Computed values

At the HSE06 on r2SCAN+rVV10 geometries level, polar Pca2₁ HfO<sub>2</sub> with cation-site Sc and anion-site H fractions of 6.25% and 3.12% respectively (zero pressure, single Hf<sub>30</sub>Sc<sub>2</sub>O<sub>62</sub>H<sub>2</sub> SQS realization, lowest switching path found with all atoms free to move independently, 32 f.u.) shows a calculated band gap (at the transition state) of 5.77 eV. According to RPBE-D3//r2SCAN+rVV10, O<sub>2</sub>/H<sub>2</sub>S-precovered zinc-blende ZnS(110) (one H<sub>2</sub>S per top Zn, 33% split into SH and H) (coverage 0.82 per nm², reacted: split into OH2 (with H2 from the surface, on Zn) and O (on S), 1 O-O bond opened) (remark: not checked against measurements; other products may be lower) has a reactive chemisorption energy, gas-phase reference (negative = exothermic) of -2.63 eV. According to r2SCAN ΔSCF, a Cl–Na defect pair (Cl<sub>Te</sub>–Na<sub>Cd</sub>) in zinc-blende CdTe (#216) (charge 0, atom: Cl with 1 Na at 2.69 Å and 3 Cd at 2.86 to 2.88 Å, part of the defect) (remark: such values missed their lab check, which had only other elements) has a Cl 2p core-level shift with respect to Cl_Te in the +1 charge state of -0.07 eV, an initial-state Cl 2p binding-energy shift with respect to the Cl_Te defect with charge +1 of -0.28 eV and a final-state component of the Cl 2p CLS (vs. Cl_Te with q = +1) of 0.21 eV. At the transition-state theory on PBE0-D3(BJ) on r2SCAN+rVV10 geometries level, one Ar atom in amorphous La2Si2O7 (remark: not checked against measurements; a learned potential made the glass; uncertain by an order of magnitude or more; a real film may be far more permeable; in some cells one of the path's saddles is unconfirmed, so the barrier may be too low, or what the saddle joins is unconfirmed, or the top is approximate, as no saddle converged) shows a log10 P (P in mol m⁻¹ s⁻¹ Pa⁻¹, dilute gas, 25 °C, median of 5 cells) of -63.3, a log10 P (P in mol m⁻¹ s⁻¹ Pa⁻¹, dilute gas, 200 °C, median of 5 cells) of -45.3, a log10 P (P in mol m⁻¹ s⁻¹ Pa⁻¹, dilute gas, 400 °C, median of 5 cells) of -36.1 and a log10 P (P in mol m⁻¹ s⁻¹ Pa⁻¹, dilute gas, 900 °C, median of 5 cells) of -26.8. At the r2SCAN+rVV10 on rev-vdW-DF2 geometries level, an ordered monolayer of the phosphonic acid C11H26NO3P (R-PO(OH)2 → RPO3H* + H*, R = 11-aminoundecyl, H* on a surface anion) on bare (10-10)-oriented AlN surface (remark: not checked against measurements; a small difference, which magnifies errors; at one density or more, protons moved, so the layer isn't quite the equation's product; at one density or more, the molecules pull a cation off the surface, and may etch it) shows a differential reaction energy per molecule from 3.24 to 4.32 molecules/nm² (negative = favorable) of -4.4 eV. According to r2SCAN ΔSCF on r2SCAN+rVV10 geometries, an N atom (in C4H13N2Si; bonded to 2 C and Si) of reacted SiH(NMe2)3 (split into C4H13N2Si (on Hf and O) and C2H6N (on Hf)) on bare monoclinic-phase HfO<sub>2</sub> (001) substrate (adsorption density 0.95 nm⁻²) (remark: not checked against measurements; the surface is metastable, as it has a lower form; other products may be lower) has a N 1s core-electron binding energy shift (ΔCEBE) from N attached to 2 C and one Si in gaseous (Me2N)3SiH of 0.29 eV, a N 1s core-electron binding-energy shift excluding final-state relaxation, relative to N coordinated by 2 C and Si in gas-phase SiH(NMe₂)₃ of 1.24 eV and a relaxation contribution to the N 1s BE shift relative to N bonded to 2 C and Si in the free SiH(NMe2)3 molecule of -0.95 eV. According to RPBE on r2SCAN+rVV10 geometries, isolated Cs atom on defective free-standing ML InSe (one V_Se, upper face) (remark: not checked against measurements; may not be converged) has a crossing barrier from the upper face to the lower face, with the landed adatom as initial state of 3.01 eV and an out-of-plane diffusion barrier across the sheet from the bottom side, from the landing site of 3.17 eV. According to DFT-HSE06, a C vacancy near the SiO<sub>2</sub>/4H-SiC(1-100) interface (in 4H-SiC, 2.1 Å from interface 2, site coordinated by 4 Si) (remark: one site in one model; the defect moves or rebonds away from this site; this method missed its lab check; includes rebonding) has an optical transition level for charge +1 → 0 above E<sub>V</sub> of 4H-SiC of 2.93 eV, an energy gained by relaxing the defect in charge state 0 from the geometry of charge state +1 of 0.71 eV, an optical transition level for charge 0 → +1 above E<sub>V</sub> of 4H-SiC of 0.78 eV, an energy gained by relaxing the defect in charge state +1 from the geometry of charge state 0 of 1.43 eV and a configuration coordinate displacement ΔQ for the +1/0 transition of 12.5 amu^½ Å. At the HISS level, C_i near the Al<sub>2</sub>O<sub>3</sub>/4H-SiC(0001) interface (1.7 Å deep in a-Al<sub>2</sub>O<sub>3</sub> on C-face 4H-SiC (000-1), interface 2, bonded to 1 Al and 2 O in charge state 0, to 2 Al and 1 O in charge state -4) (remark: one site in one model; shallow levels aren't counted; includes a wider rearrangement of the stack; its rebonding leaves an atom further out short of a bond; involves a charge that breaks a bond of the interface's own; the defect moves or rebonds away from this site) shows an equilibrium defect charge at E<sub>F</sub> − E<sub>V</sub> = 0, referenced to the 4H-SiC valence band of 0.00 e and a most stable charge state when E<sub>F</sub> lies at the CBM of 4H-SiC of -4 e. At the r2SCAN+rVV10 on r2SCAN geometries level, one impact of a neutral 5 eV H atom on Cl-covered GaN(0001), θ = 0.75 per top Ga atom (normally incident, aim offset 0.1 Å from the highest Ga atom, line passing Cl (1.8 Å above the top) at 1.78 Å and Cl (1.8 Å above the top) at 1.85 Å, slab 0 K, at peak projectile force) (remark: not checked against measurements; one trajectory, not a mean) shows a potential energy change ΔE<sub>pot</sub> from the resting slab and far-off projectile of 4.67 eV. According to LAK on r2SCAN geometries, an O atom (bonded to 1 In, 1 Ga and 1 Zn at 1.82 to 2.13 Å) in amorphous In-Ga-Zn oxide (In:Ga:Zn = 3:2:1) (defect-free, quenched sample 8) (remark: such values missed their lab check; a learned potential made the glass) has an electric quadrupole coupling constant C_Q of the O-17 nucleus of 2.92 MHz. According to DFT-r2SCAN, an ordered alloy with Ir on 1 of 16 Ru sites in Ru (#194) (cell formula Ru<sub>15</sub>Ir, SG P-6m2, charge 0, tensile axis [0001], other σ<sub>ij</sub> = 0) has a bond length d of the most stretched Ru–Ru pair at a tensile strain of 0% of 2.651 Å, a bond length d of the most stretched Ru–Ru pair at a tensile strain of 1% of 2.667 Å, a bond length d of the most stretched Ru–Ru pair at a tensile strain of 2.5% of 2.692 Å, a bond length d of the most stretched Ru–Ru pair at a tensile strain of 5% of 2.736 Å, a bond length d of the most stretched Ru–Ru pair at a tensile strain of 7.5% of 2.782 Å and a bond length d of the most stretched Ru–Ru pair at a tensile strain of 8.8% of 2.812 Å. According to DFT-r2SCAN, an In atom (bonded to 6 O; 3.19 Å from the defect) at an O vacancy with one H 3.9 Å away (charge +1; as H on metal; the missing O was bonded to 1 In and 3 Zn; the metals nearest to the vacant site are Zn at 2.0 Å, Zn at 2.1 Å, Zn at 2.4 Å, In at 2.5 Å and In at 3.0 Å) in amorphous In-Ga-Zn-O (In:Ga:Zn = 3:1:1) (remark: not checked against measurements; a learned potential made the glass; without the cell's charged background, about 0.2 eV higher per unit of positive charge; with the core hole its sign may differ) has an initial-state contribution to the In 1s binding energy shift from the average over In atoms in the defect-free film of 0.17 eV and an initial-state In 1s core-level shift (CLS) from the same atom's binding energy in the pristine structure of 0.01 eV. At the DD-RSH-CAM level, B on In's site in InAl3As4 (P-43m) (an ordered alloy) shows an only stable charge state q of 0.00 e. At the HSE06 on r2SCAN+rVV10 geometries level, ZrO<sub>2</sub>, polar orthorhombic phase (Pca21) ((011) film, biaxial strain ε = -3%, uniform switching, tetragonal pathway) (remark: not checked against measurements) shows a polarization switching barrier of 27.4 meV per formula unit. At the DFT-HSE06 level, C on Si's site next to Mg on Si's site in beta-Si3N4 (P63/m) (in its lowest form at each charge) (remark: not checked against measurements) shows a relaxation volume in charge state 0 of 2.1 Å^3, a strain derivative of the formation energy in charge state 0 under tensile biaxial strain in the (001) plane of -232 meV/%, a strain derivative of the defect formation energy for uniaxial stress along [100] (tensile strain positive), charge state 0, minimum over defect orientations of -194 meV/% and a strain sensitivity of the defect formation energy under [100] uniaxial tensile stress, signed maximum over orientations (q = 0) of 73 meV/%. According to transition-state theory with Eckart tunneling on ωB97M-V//ωB97X-D3(BJ), the gas-phase ligand exchange Mo(CH2CHCH2)Cp(CO)2 + Al(C2H5)3 → Mo(C2H5)Cp(CO)2 + Al(CH2CHCH2)(C2H5)2 (remark: not checked against measurements) has a log₁₀ of the rate coefficient in cm³ molecule⁻¹ s⁻¹ at 100 °C in the high-pressure limit of -31.0, a log₁₀ of the rate coefficient in cm³ molecule⁻¹ s⁻¹ at 200 °C in the high-pressure limit of -27.8, a log₁₀ of the rate coefficient in cm³ molecule⁻¹ s⁻¹ at 300 °C in the high-pressure limit of -25.7 and a log₁₀ of the rate coefficient in cm³ molecule⁻¹ s⁻¹ at 400 °C in the high-pressure limit of -24.2. At the ωB97X-D3(BJ) level, the post-reactive complex in the gas-phase reaction of Ta(CH<sub>3</sub>O)<sub>5</sub> with HCl to give Ta(CH<sub>3</sub>O)<sub>4</sub>Cl and CH<sub>3</sub>OH (spin-zero state) shows a scissile Ta–O bond distance of 2.34 Å, a Ta-O Mayer bond order (bond broken by the reaction) of 0.32, a scissile H–Cl bond distance of 2.39 Å, a H-Cl Mayer bond order (bond broken by the reaction) of 0.05, a separation of the tantalum and chlorine atoms between which the reaction forms a bond of 2.47 Å and a Mayer bond order of the Ta–Cl bond formed in the reaction of 0.80. According to PBEsol on rescaled r2SCAN geometries, cleavage through a sheet of Cr on Ta sites in the (10-10) plane of TaN (#187) (WC-type, 1/4 Cr per primitive surface cell (2.95 per nm²), neutral, cleavage plane between layers spaced 1.70 Å, one side N-terminated, the other Ta-terminated) (remark: not checked against measurements; may be of another magnetic state) has a change in work of separation per Cr solute atom vs. the undoped crystal, without surface relaxation of -1.84 eV, a critical stress σ<sub>c</sub> for rigid cleavage, estimated at the r²SCAN peak-stress opening of 52.0 GPa and an estimated change in peak cohesive stress (σ<sub>max</sub> − σ<sub>max</sub>,pure)/σ<sub>max</sub>,pure at the r2SCAN peak-traction opening of -17.3 %. At the rev-vdW-DF2//r2SCAN+rVV10 level, the removal of one surface atom as GeHCl2(g) on Ge(110):H with one H on every top-layer Ge atom, after uptake of 2.9 HCl per nm² (in-plane supercell area: 1.36 nm2) (remark: not checked against measurements; a rebuilt layer, which a real surface needn't reach; an upper bound) shows a minimum removal energy over the sites sampled, any ligands coming from the surface of 2.74 eV. According to PBEsol on HSE06 geometries, a C–Si defect pair (C<sub>Al</sub>–Si<sub>Al</sub>) in alpha-Al<sub>2</sub>O<sub>3</sub> (#167) (charge +1, spin 1/2, about C3 symmetry, nucleus: O with 1 C at 1.39 Å and 3 Al at 1.97 to 2.17 Å, 1.39 Å from the atom with the most spin, mean of 3 alike) has a ¹⁷O isotropic hyperfine coupling constant of -11.3 MHz, an anisotropic ¹⁷O hyperfine coupling constant b (A∥ = a + 2b) of -13.4 MHz, an eQV_zz/h at the ¹⁷O nucleus of -8.48 MHz and a net spin within the atom's Voronoi cell of 0.073 electrons. At the HSE06-D3//r2SCAN+rVV10 level, O2 adsorbed on α-cristobalite SiO2(101) with 4.9 Si-H per nm² (coverage 0.61 per nm², intact) (remark: not checked against measurements; at best metastable, as a reacted form is lower in r2SCAN+rVV10) shows an adsorption energy, negative when adsorption is favourable of -0.10 eV. According to HSE06 on r2SCAN+rVV10 geometries, zinc blende AlN with B on 4.17% of the cation sites and Y on 4.17% of the cation sites (stress-free, one quasi-random Al44B2Y2N48 cell) (remark: this method missed its lab check) has a calculated band gap (counting any defect levels) of 4.18 eV. According to r2SCAN+rVV10, a free-standing (100) nanosheet of β-Ga<sub>2</sub>O<sub>3</sub> (C2/m) containing 6 layers of cations (indexed on a 12.2 × 3.0 × 5.8 Å cell, 2×1 cell, bare, doped with 1 Sn for Ga and 1 N for O per 35 Å² cell, dopants in the middle layers) (remark: not checked against measurements; the k-mesh can miss a band edge) has an ionization energy (IE) on the side with the higher vacuum energy of 7.14 eV, an ionization energy of the surface with the lower vacuum level of 6.97 eV, an electron affinity of the surface with the higher vacuum level of 4.58 eV, an electron affinity relative to the lower of the film's two vacuum levels of 4.41 eV and a calculated band gap (counting any surface states) of 2.56 eV. At the DFT-PBEsol level, Y,W-codoped polar orthorhombic HfO<sub>2</sub> (Pca2₁) with 6.25% Y and 3.12% W on the cation sites (no applied stress, random alloy modelled by one Hf<sub>29</sub>Y<sub>2</sub>WO<sub>64</sub> SQS, single-domain, axis convention: 1 the longest axis, 3 parallel to P on the fluorite-referenced branch) (remark: not checked against measurements) shows a piezoelectric charge coefficient (d33) of -2.1 pm/V, a piezoelectric charge coefficient (d31) of -3.2 pm/V, a piezoelectric charge coefficient (d32) of -1.9 pm/V, a piezoelectric charge coefficient (d15) of -2.6 pm/V, a piezoelectric charge coefficient (d24) of 7.9 pm/V and an effective thin-film piezoelectric constant d33,f, clamped in plane, along c of -3.69 pm/V. According to LAK on r2SCAN geometries, a Ga atom (bonded to 4 O; 3.39 Å from the defect) at interstitial H (charge -1; as H on metal; nearest metals Ga at 1.7 Å, In at 1.9 Å, Ga at 3.0 Å, Ga at 3.3 Å and In at 3.3 Å) in a-In-Ga-O (cation ratio In:Ga = 1:2) (remark: such values missed their lab check; a learned potential made the glass; usually not the lowest form at this charge) has a ⁷¹Ga quadrupolar coupling constant C_Q of 18.1 MHz. At the r2SCAN+rVV10 on rescaled rev-vdW-DF2 geometries level, near-surface diffusion of F deeper into Co/Si-terminated CoSi(100) (1.3 F/nm², most stable site at depth ≤ 2.15 Å → most stable site at 2.15–4.3 Å depth) (remark: not checked against measurements; the slab may have a lower magnetic state; the saddle leads to a state with a displaced host atom; not the effective barrier, as the route passes a lower minimum that would trap the atom) shows an E<sub>TS</sub> − E<sub>IS</sub> without zero-point energy of 0.84 eV. At the DFT-PBEsol level, polar Pca2₁ Hf<sub>0.5</sub>Zr<sub>0.5</sub>O<sub>2</sub> with cation-site Y and anion-site F fractions of 12.5% and 6.25% respectively (cell and ions relaxed to zero stress, single Hf<sub>14</sub>Zr<sub>14</sub>Y<sub>4</sub>O<sub>60</sub>F<sub>4</sub> SQS cell) (remark: not checked against measurements) shows a one third of the trace of the optical dielectric tensor of 5.05. According to DFT-r2SCAN, a Zn atom (with a share of the trapped electrons; neighbours O at 1.98, 2.04 and 2.05 Å; nearest metal Ga at 2.44 Å; 3.76 Å from the defect) at interstitial H (charge -1; as a hydroxyl; nearest metals Zn at 2.4 Å, In at 2.7 Å, In at 3.1 Å, Ga at 3.1 Å and Ga at 3.2 Å) in amorphous In-Ga-Zn oxide (In:Ga:Zn = 4:1:1) (remark: such values missed their lab check; a learned potential made the glass; it may ionize in a larger cell; metals trap two of the electrons, and in HSE06 such forms are almost never as stable as charge +1; includes a lasting rearrangement of the glass) has an electric quadrupole interaction constant C_Q(⁶⁷Zn) of 15.5 MHz and an electric-field-gradient (EFG) asymmetry η of 0.37. At the DFT-r2SCAN level, an S-substituted N dangling bond (two Si neighbours) near the Si<sub>3</sub>N<sub>4</sub>/Si(001) interface (within non-crystalline Si<sub>3</sub>N<sub>4</sub>, 0.4 Å from interface no. 1) (remark: one site in one model; one charge is only metastable; its depth differs with its charge; the same calculation in HSE06 missed its lab check) shows a +2/0 trap level above the silicon valence band edge of -1.21 eV and a +1/0 trap level above the silicon valence band edge of -1.94 eV. At the r2SCAN+rVV10 level, the reaction Si-C + HBr → Si-Br + H-C of one molecule with one Si-C bond in SiOCN (amorphous, 11 at% H, model formula Si<sub>40</sub>O<sub>40</sub>N<sub>18</sub>C<sub>10</sub>H<sub>14</sub>) (at one 1.98 Å bond picked for a low transition state and for a low product, with the attacked Si bonded to 2 O, 1 N and 1 C, and the leaving C to 2 H and 2 Si at angles of 97°, 109° and 140° to the bond, at the transition state) (remark: the glass is a bond-switching model) shows a QTAIM charge of the attacked Si center of 3.07 e, a leaving C Bader charge of -1.25 e, an AIM charge on the bromine atom from the reactant molecule of -0.60 e and a Bader effective charge of the H atom that undergoes transfer of 0.30 e. At the r2SCAN + harmonic transition-state theory level, oxygen vacancy near the a-HfO<sub>2</sub>/a-SiO<sub>2</sub> interface (model 2) (1.8 Å into the amorphous HfO2 from interface 1, total charge 0, reaction: among the atoms of the O vacancy + H2, a step that breaks Hf-O, Hf-O, Hf-H, Hf-H, Hf-O and Hf-O and forms Hf-H, Hf-H, Hf-O and Hf-H) (remark: one path at one site in one model; a more direct path may be much lower; only H's modes are counted, with one too many at the saddle; no tunnelling; not checked against measurements) shows a KIE (k<sub>H</sub>/k<sub>D</sub>) of the forward reaction at 125 °C of 1.4, a KIE (k<sub>H</sub>/k<sub>D</sub>) of the forward reaction at 400 °C of 1.1, a ratio of reverse rate constants for H and D, k<sub>r</sub>(H)/k<sub>r</sub>(D), at 125 °C of 1.1 and a ratio of reverse rate constants for H and D, k<sub>r</sub>(H)/k<sub>r</sub>(D), at 400 °C of 1.0.